Simulation summary

Formula	System	Theory	Remark	Result
surface step SiIOC(CH₃)(CHC(CH₃)(O))* → I* + SiOC(CH₃)(CHC(CH₃)(O))* on Sc/Si-terminated ScSi (010) (cell setting c < a < b)	-	harmonic transition-state theory on rev-vdW-DF2	this method missed its lab check on barriers	log10 of the forward rate constant in s⁻¹ (200 °C) 11.8; log10 of the forward rate constant in s⁻¹ (300 °C) 11.9; log10 of the forward rate constant in s⁻¹ (400 °C) 11.9; log10 of the backward rate constant in s⁻¹ (300 °C, per site at unit coverages) 3.8
O vacancy near the interface of monoclinic-phase HfO₂(001) on an amorphous SiO₂ layer	2.5 Å into the monoclinic HfO2 from interface 1	r2SCAN	one site in one model; one charge is only metastable; the same calculation in HSE06 missed its lab check	transition level above valence band of monoclinic HfO2 (-1/-2) 4.69 eV